First-principles data

We ran r²SCAN on Na₃AuO₂ (space group P4₂/mnm, #136) and found that its r2SCAN gap without the coupling is 2.05 eV.
We ran r²SCAN on Pt4Cu3Ga (space group P4/mmm) and found that its formation energy is -0.35 eV per atom.
When Ca2RhPd3Ga4 (space group P-4m2) is calculated with r²SCAN, the colour CIELAB (L*) is 86, the colour CIELAB (a*) is -3, the colour CIELAB (b*) is 8 and the colour CIELAB (C*) is 8.
When Hf₅Co₂Pt (space group I4/mcm, #140) is calculated with r²SCAN, the formation energy is -0.43 eV per atom.